First-principles data

Al4 Co1 Cu1 Ni2 [Pmmm]
functional: PET-OMat-S (machine-learned potential)
ΔH_f: -0.5 eV per atom

pyrochlore cadmium pyroantimonate
functional: LDA
remark: doubtful: it includes the strain energy of another functional's geometry
ΔH_f: -1.7 eV per atom

Al2 B1 Ga1 In1 N5 [R3m]
functional: PET-OMAD-S (machine-learned potential)
ΔH_f: -0.7 eV per atom

ordered Hf0.5Zr0.25Ti0.25S2 [P2/m]
functional: PBE
remark: doubtful: it includes the strain energy of another functional's geometry
ΔH_f: -1.6 eV per atom

SiCO4 [P63mc]
functional: rSCAN
remark: doubtful: it includes the strain energy of another functional's geometry
ΔH_f: -1.8 eV per atom

Mn1 Ni6 Pt5 [P4/mmm]
functional: PET-OMat-S (machine-learned potential)
ΔH_f: -0.1 eV per atom

Ga3 Tl5 [C2/m]
functional: PET-OMAD-S (machine-learned potential)
remark: doubtful: it relaxed to a cell whose proportions differ from the given one's by over 8%
ΔH_f: 0.1 eV per atom

Nb2 Ni1 Pt1 Si2 [P21/m]
functional: MACE-MPA-0 (machine-learned potential)
ΔH_f: -0.8 eV per atom